Within r2SCAN, monoclinic Ac₂La₆O₁₀NF (P2/m) is found to have a formation enthalpy of -3.48 eV/atom.

The (10-13) facet of hexagonal TaZrC₂ (P6₃/mmc) was studied in r2SCAN, where its electron work function equals 3.58 eV.

Within HSE06, monoclinic Zr₂YLaS₆ (P2₁/m) is found to have a calculated Eg of 0.00 eV.

Ba16CrV7F48 (P-1) was studied in r2SCAN+U, where its calculated density equals 4.73 g/cm3 and its decomposition energy ΔEd (compound minus competing phases) equals 45 meV per atom.